Simulation summary

[PET-OMAD-S (machine-learned potential)] In5AuAlN7 (space group R3m) (remark: without LO-TO splitting): highest optical phonon frequency at Γ = 550 cm-1
[LDA] CdHg3MgTe5 (space group R3m): formation energy = -0.30 eV atom⁻¹
[HSE06] Ba₂Al₃FeO₈ (space group P3): theoretical density = 4.179 g/cc, mean NN distance = 1.912 angstrom, unit cell dimension a = 5.259 angstrom, length of lattice vector c = 8.951 angstrom, average of the 4 shortest interatomic distances from the Fe site = 1.856 angstrom
[r²SCAN] CoPt₄Cu₃ (space group I4/mmm): volume per atom = 13.5 Å3/atom
[r2SCAN-L] MnCoSe₂ (space group P4̄m2) (remark: doubtful): total magnetic moment per atom = 0.50 Bohr magnetons per atom
[PBEsol] Au3In (space group Pmmn), +2.25% shear strain between [010] and [100]: density of states within about 0.2 eV of the Fermi energy = 0.304 states/eV per atom, energy difference ΔE with respect to the unstrained lattice = 1.112 meV per atom, τ_shear = 0.772 GPa
[r²SCAN] TaV₂Si₆ (space group C222): formation energy = -0.43 eV atom⁻¹
[r²SCAN] InAl5As4P2 (space group P3m1), at 4 GPa: calculated lowest direct bandgap = 2.278 eV